DFT results

| Compound | System | Method | Remark | Result |
|---|---|---|---|---|
| Mo interstitial in a-SiO2 | q = +1, E_F = E_g/2 above the VBM, average of the lowest-energy sites of all cells | r²SCAN | not checked against measurements; a learned potential made the glass | solution energy relative to bulk Mo 4.17 eV; E_sol (ref. free Mo atom) -1.44 eV |
| a-In–Ga–Zn–O with cation ratio In:Ga:Zn = 4:1:1 | In atom (bonded to 5 O; to 4 O without the defect; 2.76 Å from the defect) at interstitial H (charge -1; as a hydroxyl; nearest metals In at 2.4 Å, In at 2.5 Å, In at 2.8 Å, In at 2.9 Å and In at 2.9 Å) | LAK on r2SCAN geometries | such values missed their lab check, which had only other elements; a learned potential made the glass; it may ionize in a larger cell; metals trap two of the electrons, and in HSE06 such forms are almost never as stable as charge +1; includes a lasting rearrangement of the glass | ¹¹⁵In NMR quadrupolar coupling parameter C_Q -126 MHz |
| clean (110) surface of molybdenum | reaction [C4H9S]* + HfCl4 → Cl* + [C4H9S]HfCl3 at a full inhibitor layer of butanethiol (bound by BuSH → C4H9S* + ½ H2; 5.9 per nm²), 1.54 nm² supercell, gas pressure 10 Pa | transition-state theory on optB88-vdW//r2SCAN+rVV10 | not checked against measurements; from a constrained structure, not a true saddle; the top may be a constrained point on the way into the layer; with estimated vibrations | log10 of the net rate per site in s⁻¹ at 150 °C, ignoring competing reactions -35.4; log10 of the net rate per site in s⁻¹ at 250 °C, ignoring competing reactions -28.7; log10 of the net rate per site in s⁻¹ at 350 °C, ignoring competing reactions -24.2 |
| gaseous Rh(Me-amd)(C2H4)2 | name: (N,N'-dimethylacetamidinato)bis(ethylene)rhodium | B2GP-PLYP-D3(BJ)//ωB97X-D3(BJ) | not checked against measurements; spin-contaminated | E(neutral) − E(anion) at the anion's equilibrium geometry 2.46 eV |
| H-capped silicon (100)-(2×1) surface, one H on each atom of the dimers | reaction H2 → H* + H* (opening one of the surface's Si-Si bonds), slab cell with a surface area of 1.18 nm² | ωB97M-V//r2SCAN+rVV10 | not checked against measurements | reaction energy from the separated reactants to the adsorbed products -0.33 eV |
| a-In–Ga–Zn–O with cation ratio In:Ga:Zn = 2:1:1 | metal with a share of the trapped electrons at interstitial H (charge -1; with two electrons trapped on metals) | LAK ΔSCF on r2SCAN geometries | not checked against measurements; a learned potential made the glass; most sites may ionize in a larger cell; some sites aren't minima in HSE06; most sites include a lasting rearrangement of the glass; most sites are probably less stable than at charge +1 | 1-sigma scatter of the In 3d core-electron binding energy shift (ΔCEBE) across 36 sites where the atom concerned is indium 0.31 eV |
| bare diamond(100), with symmetric dimers (2×1) | surface C atom (bonded to 4 C; 1.5 Å below the surface's top heavy atom; one of 8 alike) | PBEsol ΔSCF on r2SCAN+rVV10 geometries | - | C 1s BE (vs. E_vac, one-point calibration to experiment) 291.31 eV |
| free-OH-terminated a-SiO2 with 5.5 HCl/nm² adsorbed (rearranged structure) | A = 1.45 nm² per surface cell | rev-vdW-DF2//r2SCAN+rVV10 | a rebuilt layer, which a real surface needn't reach; one patch of a glass that a learned potential made | change in vacuum level on surface modification, aligned to the potential in the slab interior 0.29 eV |
| monoclinic hafnium oxide | N_{O}-Si_{Hf} complex, charge 0, spin 1/2, on the O site with 4 Hf at a mean 2.20 Å, about C1 symmetry, nucleus: Hf with 6 O at 2.03 to 2.23 Å and 1 N at 2.44 Å, 2.44 Å from the atom with the most spin | r2SCAN on HSE06 geometries | this charge is never the stable one; the isotropic part lacks core polarization | A_iso(¹⁷⁷Hf) -1.50 MHz; axial part (A∥ − A_iso)/2 of the ¹⁷⁷Hf hyperfine tensor 2.69 MHz |
| InGaZnO4 with an amorphous structure | Zn atom (with a share of the trapped electrons; neighbours O at 1.96, 2.02 and 2.05 Å; nearest metal Ga at 2.34 Å; 2.4 Å from the defect) at interstitial H (charge -1; as a hydroxyl; nearest metals Zn at 2.4 Å, Zn at 2.5 Å, Zn at 2.6 Å, In at 2.6 Å and Ga at 2.8 Å) | LAK ΔSCF on r2SCAN geometries | not checked against measurements; a learned potential made the glass; it may ionize in a larger cell; metals trap two of the electrons, and in HSE06 such forms are almost never as stable as charge +1; without the cell's charged background, about 0.2 eV higher per unit of positive charge | Zn 2p XPS binding energy shift vs. the mean over Zn atoms in the defect-free film -0.43 eV |
| clean (0001) surface of ruthenium | FC6H4NH2 adsorbed, slab cell with a surface area of 1.01 nm² | transition-state theory on r2SCAN+rVV10 | - | Arrhenius desorption activation energy of the intact molecule at 250 °C 3.34 eV; log10 of the desorption prefactor of the molecularly adsorbed species in s⁻¹ at 250 °C 19.1; log10 k_des (k_des in s⁻¹) for desorption of the intact molecule at 150 °C -20.7; log10 k_des (k_des in s⁻¹) for desorption of the intact molecule at 250 °C -13.1; log10 k_des (k_des in s⁻¹) for desorption of the intact molecule at 350 °C -7.9; log10 k_des (k_des in s⁻¹) for desorption of the intact molecule at 450 °C -4.3 |
| H-occupied O vacancy in amorphous Ga-Zn oxide with Ga:Zn = 5:1 | H bound to Ga/Zn at 1.55/2.23 Å, q = -1, no O closer to H than the one at 2.40 Å | r²SCAN | a learned potential made the glass; this method's wavenumbers just missed their lab check | highest-frequency H vibrational mode (harmonic) 1935 cm-1; q_Bader(H) -0.41 e |